We ran BEEF-vdW, on RPBE's structures on the (111) surface of Co21Ge2B6 (Fm-3m, #225) and found that its adsorption energy of H by BEEF-vdW is -0.39 eV, its adsorption energy of S by BEEF-vdW is -2.02 eV and its adsorption energy of H less that of S by BEEF-vdW is 1.63 eV. When the (001) surface of NiHf3Si3 (C2/m, #12) is calculated with BEEF-vdW, on RPBE's structures, the adsorption energy of H by BEEF-vdW is -0.50 eV, the adsorption energy of CO by BEEF-vdW is -1.44 eV and the adsorption energy of H less that of CO by BEEF-vdW is 0.94 eV. We ran BEEF-vdW, on RPBE's structures on the (010) surface of ScCuIn2 (Cmcm) (slab: large) and found that its adsorption energy of H by BEEF-vdW is -0.02 eV, its adsorption energy of S by BEEF-vdW is -2.06 eV and its adsorption energy of H less that of S by BEEF-vdW is 2.04 eV. We ran BEEF-vdW, on RPBE's structures on the (201) surface of CdAu2Th2 (P4/mbm, #127) and found that its adsorption energy of H by BEEF-vdW is -0.68 eV, its adsorption energy of CO by BEEF-vdW is -1.87 eV and its adsorption energy of H less that of CO by BEEF-vdW is 1.19 eV. We ran BEEF-vdW, on RPBE's structures on the (121) surface of Fe4Si (I4/m, #87) and found that its adsorption energy of H by BEEF-vdW is -0.61 eV, its adsorption energy of N by BEEF-vdW is -0.64 eV and its adsorption energy of H less that of N by BEEF-vdW is 0.02 eV. When the (221) surface of Tm5Rh4Ge10 (P4/mbm) is calculated with BEEF-vdW, on RPBE's structures, the adsorption energy of H by BEEF-vdW is -0.72 eV, the adsorption energy of CO by BEEF-vdW is -1.44 eV and the adsorption energy of H less that of CO by BEEF-vdW is 0.73 eV. When the (110) surface of L21 AlFeCo2 is calculated with BEEF-vdW, on RPBE's structures, the adsorption energy of H by BEEF-vdW is -0.59 eV, the adsorption energy of S by BEEF-vdW is -2.44 eV and the adsorption energy of H less that of S by BEEF-vdW is 1.85 eV. When the (001) surface of FeLaSi (P4/nmm, #129) (slab: large) is calculated with BEEF-vdW, on RPBE's structures, the adsorption energy of H by BEEF-vdW is -0.26 eV, the adsorption energy of S by BEEF-vdW is -3.17 eV and the adsorption energy of H less that of S by BEEF-vdW is 2.91 eV. We ran BEEF-vdW, on RPBE's structures on the (20-1) surface of Zr8C4N3 (C2/m, #12) and found that its adsorption energy of H by BEEF-vdW is -0.76 eV. We ran BEEF-vdW, on RPBE's structures on the (110) surface of ZnAuLu2 (Fm-3m, #225) and found that its adsorption energy of H by BEEF-vdW is -0.61 eV, its adsorption energy of CO by BEEF-vdW is -1.14 eV and its adsorption energy of H less that of CO by BEEF-vdW is 0.53 eV. We ran BEEF-vdW, on RPBE's structures on the (100) surface of B20 NiSi (slab: large) and found that its adsorption energy of H by BEEF-vdW is -0.06 eV. We ran BEEF-vdW, on RPBE's structures on the (110) surface of Zr2NbSi2 (P4/mbm) (slab: large) and found that its adsorption energy of H by BEEF-vdW is -1.04 eV. We ran BEEF-vdW, on RPBE's structures on the (113) surface of Ni7Fe5 (P4/mmm, #123) (slab: large) and found that its adsorption energy of H by BEEF-vdW is -0.41 eV, its adsorption energy of S by BEEF-vdW is -1.98 eV and its adsorption energy of H less that of S by BEEF-vdW is 1.57 eV. We ran BEEF-vdW, on RPBE's structures on the (101) surface of Cu2GeS3 (Imm2, #44) (slab: large) and found that its adsorption energy of H by BEEF-vdW is -0.29 eV. We ran BEEF-vdW, on RPBE's structures on the (118) surface of GaNi7As2 (I4/mmm, #139) and found that its adsorption energy of H by BEEF-vdW is -0.69 eV, its adsorption energy of S by BEEF-vdW is -1.97 eV and its adsorption energy of H less that of S by BEEF-vdW is 1.28 eV. We ran BEEF-vdW, on RPBE's structures on the (110) surface of AlW2 (I4/mmm, #139) (slab: large) and found that its adsorption energy of H by BEEF-vdW is -0.69 eV. When the (100) surface of Ni5IrIn3Pb3 (Pmm2) is calculated with BEEF-vdW, on RPBE's structures, the adsorption energy of H by BEEF-vdW is -0.51 eV, the adsorption energy of S by BEEF-vdW is -1.52 eV and the adsorption energy of H less that of S by BEEF-vdW is 1.02 eV. When the (10-11) surface of BeZrB (P-6m2, #187) is calculated with BEEF-vdW, on RPBE's structures, the adsorption energy of H by BEEF-vdW is -1.25 eV, the adsorption energy of OH by BEEF-vdW is -2.46 eV and the adsorption energy of H less that of OH by BEEF-vdW is 1.21 eV. When the (10-10) surface of Ta3S4 (P63/m) is calculated with BEEF-vdW, on RPBE's structures, the adsorption energy of H by BEEF-vdW is -1.06 eV, the adsorption energy of CO by BEEF-vdW is -2.26 eV and the adsorption energy of H less that of CO by BEEF-vdW is 1.20 eV. We ran BEEF-vdW, on RPBE's structures on the (111) surface of Zn2Ti3N (P4132, #213) and found that its adsorption energy of H by BEEF-vdW is -1.06 eV. When the (100) surface of Zr3ScO (Pm-3m, #221) is calculated with BEEF-vdW, on RPBE's structures, the adsorption energy of H by BEEF-vdW is -0.79 eV. We ran BEEF-vdW, on RPBE's structures on the (110) surface of Re2TaHf (Fm-3m, #225) and found that its adsorption energy of H by BEEF-vdW is -0.94 eV. We ran BEEF-vdW, on RPBE's structures on the (11-2) surface of Pd7Te3 (C2/m, #12) and found that its adsorption energy of H by BEEF-vdW is -0.04 eV, its adsorption energy of S by BEEF-vdW is -0.80 eV and its adsorption energy of H less that of S by BEEF-vdW is 0.77 eV. When the (010) surface of Ti2HfGe (Cmcm, #63) is calculated with BEEF-vdW, on RPBE's structures, the adsorption energy of H by BEEF-vdW is -0.25 eV.